Simulation summary

Ba3Pt4Sn4 in #217, antimony-for-tin substitution (SbSn), 25% Sb-doped by r²SCAN => DOS near E_F (about ±0.4 eV) 0.512 states/eV per atom
La6SiP2S3 in #12, neutral vacant sulfur site (VS) (site 2 of 2), 36-site supercell by HSE06 => DOS near E_F (about ±0.4 eV) 0.317 states/eV per atom
Zr6RuTe2 in #189 by LDA => DOS near E_F (about ±0.4 eV) 0.810 states/eV per atom
Y3CuGa2Al3 in #157, neutral vacant aluminum site (VAl), 27-site supercell by HSE06 => DOS near E_F (about ±0.4 eV) 0.301 states/eV per atom